Simulation summary

| Compound | Space group | Functional | Lowest optical phonon frequency at Γ (imaginary shown as negative) [1/cm] |
|---|---|---|---|
| tetragonal AlRhPt2 | P4/mmm | optB86b-vdW | 92.90 |